Calculated properties

formula; system; functional; shortest H-Mo distance (adsorbate H, surface Mo) [angstrom]
H(ads) on Mo(110) predosed with Cl to 7.1 atoms per nm²; 1.12 nm² cell; rev-vdW-DF2; 1.90